compound	system	method	remark	threshold displacement energy (for a Frenkel pair, not necessarily of the struck atom) [eV]
Sb2Te3	recoiling Sb atom, tetradymite structure, bonded to 6 Te, 140-atom cell at 0 K, at r2SCAN+rVV10's lattice, kicked about 3° off [10-10], 42° from pointing at a bonded neighbour, on a line that passes 2.1 Å from the Te atom 2.4 Å ahead	r²SCAN molecular dynamics	not checked against measurements; an atom ends near the limit at which its site counts as vacant	9.52